HSE06 predicts that Ca₂Sb₂O₇ [P1̄] has a calculated smallest direct gap of 4.127 eV. r2SCAN gives TiNi₂Si [Fm3̄m] (remark: without LO-TO splitting) a highest phonon wavenumber at q = 0 (without LO–TO splitting) of 312 cm-1.